| formula | space group | method | remark | result | measured |
|---|---|---|---|---|---|
| W5Se8Te2 | P3m1 | r2SCAN+rVV10 | - | mass density 9.137 g/cc; mean nearest-neighbour (NN) spacing 2.573 Å; lattice constant a 3.358 Å; c 33.61 Å; average nearest-neighbor distance at the 6-coordinate W site 2.587 Å | - |
| La4VP2Se | P2/m | DFT-r2SCAN | not the ground state | mass density 5.370 g/cc; mean nearest-neighbour (NN) spacing 3.005 Å; lattice constant a 7.540 Å; b-axis lattice constant 4.238 Å; c 7.569 Å; ∠(a, c) of the conventional cell 107.1 degrees | - |
| IrNi4 | Immm | DFT-r2SCAN | - | mass density 12.37 g/cc; mean nearest-neighbour (NN) spacing 2.451 Å; lattice constant a 2.554 Å; b-axis lattice constant 3.563 Å; c 12.60 Å; average nearest-neighbor distance at the 12-coordinate Ir site 2.557 Å | - |
| La4SiO8 | C2/m | DFT-r2SCAN | - | mass density 5.555 g/cc; mean nearest-neighbour (NN) spacing 2.127 Å; lattice constant a 14.82 Å; b-axis lattice constant 3.560 Å; c 10.30 Å; ∠(a, c) of the conventional cell 128.5 degrees | - |
| Ba6NiAg | P-31c | DFT-r2SCAN | - | mass density 3.953 g/cc; mean nearest-neighbour (NN) spacing 3.142 Å; lattice constant a 7.926 Å; c 15.30 Å; average nearest-neighbor distance at the 6-coordinate Ag site 3.361 Å | - |
| Sr3Fe2PbO9 | P-3m1 | DFT-r2SCAN | - | mass density 6.419 g/cc; mean nearest-neighbour (NN) spacing 2.089 Å; lattice constant a 5.594 Å; c 6.927 Å; average nearest-neighbor distance at the 12-coordinate Sr site 2.809 Å | - |
| HfZr3Sn2As2 | P3m1 | DFT-r2SCAN | - | mass density 7.828 g/cc; mean nearest-neighbour (NN) spacing 2.749 Å; lattice constant a 3.838 Å; c 13.96 Å; average nearest-neighbor distance at the 6-coordinate Sn site 2.977 Å | - |
| VCu2 | Immm | DFT-r2SCAN | - | mass density 8.210 g/cc; mean nearest-neighbour (NN) spacing 2.455 Å; lattice constant a 2.455 Å; b-axis lattice constant 3.877 Å; c 7.566 Å; average nearest-neighbor distance at the 12-coordinate Cu site 2.574 Å | - |
| Mg2Ga2O5 | P63/mmc | DFT-r2SCAN | - | mass density 4.537 g/cc; mean nearest-neighbour (NN) spacing 1.946 Å; lattice constant a 3.211 Å; c 21.97 Å; mean radius of the first coordination shell around the gallium site 2.003 Å | - |
| GaSbSeTe2 | C2 | DFT-PBEsol | - | mass density 6.099 g/cc; mean nearest-neighbour (NN) spacing 2.672 Å; lattice constant a 11.21 Å; b-axis lattice constant 6.996 Å; c 7.300 Å; ∠(a, c) of the conventional cell 90.01 degrees | - |
| Sc3YSe3S3 | R3 | DFT-HSE06 | - | mass density 3.914 g/cc; mean nearest-neighbour (NN) spacing 2.626 Å; lattice constant a 6.716 Å; c 18.14 Å; average nearest-neighbor distance at the 6-coordinate Y site 2.797 Å | - |
| PbSnO3 | R-3c | r2SCAN+rVV10 | - | mass density 9.239 g/cc; mean nearest-neighbour (NN) spacing 2.158 Å; lattice constant a 5.771 Å; c 13.98 Å; minimum distance from Pb to any other atom 2.546 Å | PbSnO3 (phase not stated): density = 8.1 g/cm³ |